Simulation summary

| formula | symmetry | system | lab value | method | result |
|---|---|---|---|---|---|
| YSc₄AlN₆ | Pmmm | titanium atom occupying a scandium lattice site (Ti_{Sc}) (site 2 of 2), 1 in 8 | - | DFT (r2SCAN) | lattice constant a 3.142 Å; unit-cell edge length b 4.544 Å; length of lattice vector c 9.510 Å; mean dopant–neighbour distance over the 6 closest atoms 2.144 Å; relative change in volume per atom -2.021 % |
| Hf₂Zr₂S₇Te | Pm | - | - | r2SCAN+D3(BJ) | lattice constant a 6.386 Å; unit-cell edge length b 3.679 Å; length of lattice vector c 12.16 Å |
| SbInSeTe2 | R3m | - | - | r2SCAN+D3(BJ) | lattice constant a 4.185 Å; length of lattice vector c 29.77 Å; mass per unit volume 6.297 g/cc; mean nearest-neighbour (NN) spacing 2.921 Å; average spacing between neighboring layers 9.925 Å |
| PtAg₂ | - | film with its surfaces parallel to the (10-11) planes, about 11 Å thick ({511} on the underlying cubic axes) | - | DFT (PBEsol) | lattice constant a 2.795 Å; unit-cell edge length b 14.88 Å; mean nearest-neighbour (NN) spacing 2.740 Å; vertical height h between the lowest and highest atoms 10.75 Å |
| ScZrIn | - | film with its surfaces parallel to the (100) planes, about 8 Å thick | - | DFT (PBEsol) | lattice constant a 3.288 Å; unit-cell edge length b 12.28 Å; mean nearest-neighbour (NN) spacing 3.021 Å; vertical height h between the lowest and highest atoms 6.685 Å |
| Fe₂P₂O₇ | P2₁/c | - | - | hybrid DFT (HSE06) | lattice constant a 4.544 Å; unit-cell edge length b 9.900 Å; length of lattice vector c 5.578 Å; mass per unit volume 3.819 g/cc; mean nearest-neighbour (NN) spacing 1.609 Å; lattice parameter β (conventional cell) 98.16 deg |
| Ba₂LaNbO₆ | R-3 | - | - | DFT (r2SCAN) | lattice constant a 6.157 Å; length of lattice vector c 14.78 Å |
| ZnSnPSb | Cc | - | - | hybrid DFT (HSE06) | lattice constant a 8.487 Å; unit-cell edge length b 8.490 Å; length of lattice vector c 7.300 Å; mass per unit volume 5.209 g/cc; mean nearest-neighbour (NN) spacing 2.498 Å; lattice parameter β (conventional cell) 125.3 deg |
| WAl5 | P6322 | - | - | DFT (r2SCAN) | lattice constant a 4.870 Å; length of lattice vector c 8.828 Å |
| Nb₅Sn | C2/m | aluminum atom occupying a tin lattice site (Al_{Sn}), 1 in 4 | - | DFT (r2SCAN) | lattice constant a 4.593 Å; unit-cell edge length b 13.79 Å; length of lattice vector c 3.469 Å; mean dopant–neighbour distance over the 14 closest atoms 3.052 Å; relative change in volume per atom -1.155 % |
| Sr₂CoCuP₂ | P-6m2 | - | - | DFT (r2SCAN) | lattice constant a 3.987 Å; length of lattice vector c 8.857 Å; mass per unit volume 4.899 g/cc; mean nearest-neighbour (NN) spacing 2.595 Å; shortest interatomic contact 2.302 Å |
| La6IrP2Se3 | P-1 | - | - | DFT (r2SCAN) | lattice constant a 4.266 Å; unit-cell edge length b 8.738 Å; length of lattice vector c 9.602 Å |
| GeSi₃C | R-3m | - | - | DFT (r2SCAN) | lattice constant a 3.623 Å; length of lattice vector c 45.24 Å |
| MgZrNi₂Bi₂ | Fdd2 | niobium atom occupying a zirconium lattice site (Nb_{Zr}), 1 in 4 | - | DFT (r2SCAN) | lattice constant a 8.770 Å; unit-cell edge length b 8.766 Å; length of lattice vector c 12.40 Å; mean dopant–neighbour distance over the 4 closest atoms 2.561 Å; relative change in volume per atom -0.833 % |
| Zr₂RhPt₃Si₄ | P-4m2 | - | - | DFT (r2SCAN) | lattice constant a 3.864 Å; length of lattice vector c 10.65 Å |
| Ru₂Co₅Cu₅ | P3m1 | gold atom occupying a cobalt lattice site (Au_{Co}) (site 5 of 5), 6.67% Au | - | DFT (r2SCAN) | lattice constant a 2.573 Å; length of lattice vector c 24.91 Å; mean dopant–neighbour distance over the 12 closest atoms 2.594 Å; relative change in volume per atom 1.762 % |
| BaMgPtGe₂ | I-4m2 | - | - | DFT (r2SCAN) | lattice constant a 4.437 Å; length of lattice vector c 11.26 Å; mass per unit volume 7.522 g/cc; mean nearest-neighbour (NN) spacing 2.801 Å; shortest interatomic contact 2.645 Å |
| Hf₂Zn | I4/mmm | - | a = 3.25, c = 11.21 Å (MoSi2 type) | DFT (r2SCAN) | lattice constant a 3.238 Å; length of lattice vector c 11.18 Å; mass per unit volume 11.97 g/cc; mean nearest-neighbour (NN) spacing 2.894 Å; shortest interatomic contact 2.894 Å |
| In₂Te₃ | Cm | sulfur atom occupying a tellurium lattice site (S_{Te}) (3-fold site), 1 in 21 | - | DFT (PBEsol) | lattice constant a 7.501 Å; unit-cell edge length b 13.04 Å; length of lattice vector c 4.331 Å; mean dopant–neighbour distance over the 3 closest atoms 2.549 Å; relative change in volume per atom -1.236 % |
| ZnSe | R-3m | - | ZnSe (cubic, F-43m): density 5.26 g/cm³ | HSE06+D3 | lattice constant a 4.052 Å; length of lattice vector c 19.59 Å; mass per unit volume 5.165 g/cc; mean nearest-neighbour (NN) spacing 2.443 Å; average distance between Se and its 4 nearest neighbours 2.492 Å |
| ScAg5 | P4/mmm | Li substituting for Ag (next to 9 Ag and 1 Sc), 1 in 20 | - | DFT (r2SCAN) | lattice constant a 3.434 Å; length of lattice vector c 9.169 Å; mean dopant–neighbour distance over the 10 closest atoms 2.858 Å; relative change in volume per atom -0.506 % |
| YAu₂ | I4/mmm | cadmium atom occupying a gold lattice site (Cd_{Au}), 1 in 18 | - | DFT (r2SCAN) | lattice constant a 3.730 Å; length of lattice vector c 9.055 Å; mean dopant–neighbour distance over the 10 closest atoms 3.047 Å; relative change in volume per atom 0.673 % |
| ZrPdSi | P31m | aluminum atom occupying a silicon lattice site (Al_{Si}) (next to 6 Pd and 3 Zr), 1 in 9 | - | DFT (r2SCAN) | lattice constant a 6.643 Å; length of lattice vector c 3.902 Å; mean dopant–neighbour distance over the 9 closest atoms 2.665 Å; relative change in volume per atom 0.557 % |
| MgAgCl₃ | P-31m | copper atom occupying a magnesium lattice site (Cu_{Mg}), 1 in 6 | - | DFT (r2SCAN) | lattice constant a 6.606 Å; length of lattice vector c 6.085 Å; mean dopant–neighbour distance over the 6 closest atoms 2.465 Å; relative change in volume per atom -0.642 % |
| Ti₆IrPd | Pm-3 | - | - | DFT (r2SCAN) | lattice constant a 5.018 Å |
| Ca₄Al₃Si | Pmm2 | - | - | DFT (r2SCAN) | lattice constant a 4.296 Å; unit-cell edge length b 4.425 Å; length of lattice vector c 11.42 Å |
| MgZn₂WO₆ | R3 | - | - | DFT (PBEsol) | lattice constant a 5.166 Å; length of lattice vector c 13.81 Å |
| B4C | Cm | - | - | DFT (r2SCAN) | lattice constant a 10.09 Å; unit-cell edge length b 11.19 Å; length of lattice vector c 8.751 Å |
| SrPdRuGe₂ | I-4m2 | - | - | DFT (r2SCAN) | lattice constant a 4.205 Å; length of lattice vector c 10.97 Å; mass per unit volume 7.542 g/cc; mean nearest-neighbour (NN) spacing 2.638 Å; shortest interatomic contact 2.471 Å |
| Fe₄CoAl₂ | R-3m | - | - | DFT (PBEsol) | lattice constant a 3.961 Å; length of lattice vector c 17.30 Å |
| CuAu-ordered CuAlS₂ | - | - | - | DFT (r2SCAN) | lattice constant a 3.709 Å; length of lattice vector c 5.324 Å |
| Ca₃ScNSb₂ | Immm | - | - | DFT (r2SCAN) | lattice constant a 4.514 Å; unit-cell edge length b 4.722 Å; length of lattice vector c 16.02 Å; mass per unit volume 4.113 g/cc; mean nearest-neighbour (NN) spacing 2.617 Å; average distance between Sb and its 9 nearest neighbours 3.238 Å |